When a (10-11)-oriented surface of trigonal In4Sr2Ba3 in P-3m1, No. 164 (slab thickness = 4.6 Å) is calculated with WC (remark: doubtful: the average over energy may be far from the value at the Fermi level itself, and can even change the other way), the density of states within about 0.2 eV of the Fermi level is 0.939 states/eV per atom.